{"compound": "rhombohedral Cr2TaNbC4", "space_group": "R3m", "system": "R3m-ordered, unlike-pair fraction 20%", "method": "PET-OMat-S (machine-learned potential)", "total energy minus that of the R-3m configuration in which 40% of pairs are unlike [meV/atom]": -0.750}
{"compound": "orthorhombic Zr3Sn3Ta2N2", "space_group": "Fmmm", "method": "r²SCAN+SOC", "density of states within about 0.2 eV of the Fermi energy [states/eV per atom]": 0.502}
{"compound": "triclinic InGa3Al2As2Sb4", "space_group": "P1", "system": "uniaxial [010] strain of +1%", "method": "HSE06", "calculated Eg [eV]": 1.0}
{"compound": "orthorhombic Zr2PtNiSi4", "space_group": "Cmc21", "system": "Cmc21-ordered, unlike-pair fraction 50%", "method": "r2SCAN", "density of states within about 0.4 eV of the Fermi energy [states/eV per atom]": 0.457, "E − E(Pm ordering) [meV/atom]": -10.99}
{"compound": "monoclinic VZn2", "space_group": "C2/m", "system": "in the unit cell of VAu2", "method": "PBEsol", "density of states within about 0.4 eV of the Fermi energy [states/eV per atom]": 0.901, "degree of spin polarisation around EF [%]": 15.46, "largest single-site spin moment (m_max) [Bohr magnetons]": 1.973}
{"compound": "trigonal PtSe2O6F2", "space_group": "P-3", "method": "LDA", "remark": "doubtful: it relaxed to a cell whose proportions differ from the given one's by over 8%", "cell volume per atom [A^3/atom]": 13}
{"compound": "monoclinic NiFe2Se4", "space_group": "C2/m", "system": "ε_biax = -1.5% in the (001) plane", "method": "PBEsol+DMFT", "maximum dynamically screened moment of a d shell in the paramagnetic state [Bohr magnetons]": 1.809, "largest instantaneous d-shell magnetic moment [Bohr magnetons]": 2.396, "QP mass enhancement": 3.299}
{"compound": "monoclinic RbRuS2", "space_group": "C2/c", "system": "at a pressure of 3 GPa", "method": "HSE06", "calculated Eg [eV]": 0.0}
{"compound": "trigonal IrCo4Ag3", "space_group": "P3m1", "method": "PET-OMat-S (machine-learned potential)", "formation energy per atom [eV atom⁻¹]": 0.2}
{"compound": "cubic Mg2SnSe4", "space_group": "Fd-3m", "system": "ε_biax = +0.8% in the (001) plane", "method": "PBEsol", "cell volume per atom [A^3/atom]": 25}
{"compound": "tetragonal CuIn5", "space_group": "P4/mmm", "system": "ε_biax = -4.5% in the (100) plane", "method": "vdW-DF3-opt1", "cell volume per atom [A^3/atom]": 22}
{"compound": "tetragonal MgCdS2", "space_group": "P-4m2", "method": "HSE06", "calculated Eg [eV]": 3.0}
{"compound": "orthorhombic Cu2MnTiS4", "space_group": "Fmm2", "system": "in the unit cell of Cu2MnZrS4", "method": "HSE06", "magnetization M [μB per atom]": 0.0}
{"compound": "monoclinic PdSBr", "space_group": "C2/m", "method": "GW (G0W0 from PBE)", "calculated Eg [eV]": 1.4}
{"compound": "orthorhombic CoRhAs2", "space_group": "Pmn21", "method": "PET-OMat-S (machine-learned potential)", "bulk modulus B0 [GPa]": 148}
{"compound": "Mn5Co6Ge", "space_group": "Immm", "system": "+2% uniaxial strain along [001], other dimensions held", "method": "r2SCAN", "density of states within about 0.4 eV of the Fermi energy [states/eV per atom]": 0.691, "degree of spin polarisation around EF [%]": 53.11, "largest single-site spin moment (m_max) [Bohr magnetons]": 3.181, "E(ε) − E(0) [meV/atom]": 5.468, "axial stress under uniaxial loading (tensile positive) [GPa]": 7.345}